Within DFT-r2SCAN, an O atom (bonded to 1 In and 2 Ga; 2.91 Å from the defect) at an O vacancy holding two H (charge +2; as one H on metal and a hydroxyl; the missing O was bonded to 2 In and 2 Ga; nearest metals Ga at 1.8 Å, In at 2.0 Å, Ga at 2.4 Å, In at 2.6 Å and In at 3.7 Å) in amorphous InGaZnO4 (cooled at 270 K/ps) (remark: not checked against measurements; a learned potential made the glass; without the cell's charged background, about 0.2 eV higher per unit of positive charge; with the core hole its sign may differ) is found to have an initial-state contribution to the O 1s binding energy shift from the average over O atoms in the defect-free film of 0.59 eV and an O 1s BE shift (initial state only, same atom, defective minus pristine) of 0.20 eV.